{"compound": "HfZrO4", "space_group": "P-4m2", "system": "-1% biaxial strain in the (001) plane", "method": "DFT (PBEsol)", "mean atomic volume [Å³/atom]": 10.8}
{"compound": "rhombohedral GeSi13", "space_group": "#160", "method": "PBE+D2", "mh* (harmonic average over directions) [mₑ]": 0.221}